monoclinic BiMg4AsN6 (#8) (fixed Mg4BiSbN6 cell) was studied in HSE06 hybrid DFT, where its computed E_g equals 2.21 eV.
Within HSE06+D3(BJ), monoclinic Nb2PdS4Se2 (#12) (uniaxial strain ε = -1% along [010]) is found to have a D(E) averaged from about 0.2 eV below to about 0.2 eV above E_F of 0.127 states/eV per atom, an energy relative to the unstrained structure of 0.947 meV atom⁻¹ and a stress along the uniaxial loading direction (positive for tension) of -1.720 GPa.
InGa3Sb2As2 (Pm) was studied in r2SCAN meta-GGA, where its mass density equals 5.481 g/cm3, its ⟨d_NN⟩ equals 2.547 angstrom, its unit cell dimension a equals 7.000 angstrom, its cell parameter along the b axis equals 4.223 angstrom, its c-axis length equals 7.351 angstrom and its conventional unit-cell parameter β equals 90.14 deg.
tetragonal SnSc2ZnN4 (#82) (fixed ZnAl2SnN4 cell) was studied in HSE06 hybrid DFT, where its computed smallest valence-to-conduction band gap at the same k-point equals 4.306 eV.
rhombohedral Au6Nb2Ta (#166) (under 4 GPa) was studied in r2SCAN+SOC, where its computed E_g equals 0.00 eV.
Within optB88-vdW, tetragonal Hf5CN4 (#87) (under 6 GPa) is found to have a D(E) averaged from about 0.2 eV below to about 0.2 eV above E_F of 0.264 states/eV per atom.
Within DFT (PBEsol), monoclinic Sn3InAg4Sb4 (#6) is found to have a lowest q = 0 optical phonon frequency ν_opt (minus sign if imaginary) of 11.31 cm-1.
orthorhombic WNbB2 (#38) was studied in r2SCAN meta-GGA, where its formation energy per atom equals -0.64 eV per atom.
Within DFT-LDA, rhombohedral In4NSb3 (#160) is found to have a formation energy per atom of 0.13 eV per atom.
Within r2SCAN meta-GGA, beta-Ga2O3 (#12) ((010)-plane biaxial strain: +1.5%) is found to have a maximum distance from O to its first-shell neighbors of 2.081 angstrom and a strain perpendicular to the (010) plane of -0.835 %.
orthorhombic Al3Ni5 (#65) was studied in PET-OMat-S (machine-learned potential), where its lowest q = 0 optical phonon frequency ν_opt (minus sign if imaginary) equals 114.2 cm-1.
monoclinic SiAs (#12) was studied in rVV10, where its volume equals 23.3 A^3/atom.